When a Zn atom (bonded to 4 O; 2.90 Å from the defect) at an O vacancy holding two H (charge +2; as one H on metal and a hydroxyl; the missing O was bonded to 1 In, 1 Ga and 1 Zn; nearest metals In at 2.0 Å, Ga at 2.0 Å, Zn at 2.5 Å, Zn at 2.9 Å and Ga at 2.9 Å) in a-InGaZnO4 (cooling rate 3 K/ps) is calculated with r2SCAN meta-GGA (remark: such values missed their lab check; a learned potential made the glass), the quadrupole coupling C_Q of ⁶⁷Zn is 25.5 MHz and the field-gradient asymmetry η is 0.49.